Computed values

Y3Rh3Ga8 (Immm)
functional: DFT (r2SCAN)
Ga a-axis RMS displacement at 298 K: 0.081 Å
RMS atomic displacement (Ga, b axis, 298 K): 0.086 Å
rms displacement of Ga along c at 298 K: 0.084 Å

Sr3Fe2O5Br2 (I4/mmm, No. 139)
functional: r²SCAN+U+rVV10 and HSE06
ω_LO,max: 803 cm^-1

TeSe4 (Cc, No. 9)
functional: HSE06 + spin-orbit coupling
thermoelectric power of the undoped crystal at 600 K with density-of-states scattering: 628 μV K⁻¹
thermoelectric power of the undoped crystal at 900 K with density-of-states scattering: 461 μV K⁻¹

YRu2Al2B (P4/mmm, No. 123)
functional: DFT (r2SCAN)
SC transition temperature (mu star = 0.10): 0.65 K
SC transition temperature (mu star = 0.16): 0.00 K

CdZnSe2 (Cm, No. 8), p-type conduction
functional: HSE06 + spin-orbit coupling
maximum power factor per unit relaxation time (PF/τ) for Seebeck magnitudes ≥ 100 μV/K at 300 K: 6.6 ×10¹⁰ W/(m K² s)
maximum power factor per unit relaxation time (PF/τ) for Seebeck magnitudes ≥ 100 μV/K at 600 K: 22 ×10¹⁰ W/(m K² s)

Ba2CdB6O12 (R-3, No. 148), p-type conduction
functional: HSE06 + spin-orbit coupling
thermoelectric power at 300 K and a carrier density of 1e+18 cm⁻³: 725 μV K⁻¹
thermoelectric power at 300 K and a carrier density of 1e+19 cm⁻³: 527 μV K⁻¹
thermoelectric power at 300 K and a carrier density of 1e+20 cm⁻³: 329 μV K⁻¹
thermoelectric power at 300 K and a carrier density of 1e+21 cm⁻³: 134 μV K⁻¹

SbO(PO4) (C2/c, No. 15), at 300 K
functional: DFT (r2SCAN)
50% quantile of the κ_L-weighted phonon frequency distribution for a 100 nm grain size: 93 cm^-1
90% quantile of the κ_L-weighted phonon frequency distribution for a 100 nm grain size: 268 cm^-1

PdPt2F9 (C2, No. 5)
functional: DFT (r2SCAN)
remark: without LO-TO splitting
highest Γ-point phonon frequency: 573 cm^-1

DySBr (Pmmn, No. 59)
functional: r²SCAN+rVV10 and r²SCAN
frequency of the strongest IR mode: 243 cm^-1
integrated molar absorption coefficient of the strongest IR band: 488 km/mol
infrared intensity sum: 934 km/mol
ω_LO,max: 345 cm^-1

MgCl2·H2O (Pnma, No. 62)
functional: r²SCAN+rVV10
heat of formation: -1.70 eV atom⁻¹
experimental value: formation enthalpy = -231.15 kcal/mol for MgCl2(H2O)

Ba3ScIrO6 (R-3c, No. 167)
functional: DFT (r2SCAN)
ω_LO,max: 596 cm^-1

Ga8SbAs7 (F-43m, No. 216)
functional: DFT (r2SCAN)
frequency of the strongest IR mode: 260 cm^-1
integrated molar absorption coefficient of the strongest IR band: 2620 km/mol
infrared intensity sum: 2854 km/mol
ω_LO,max: 278 cm^-1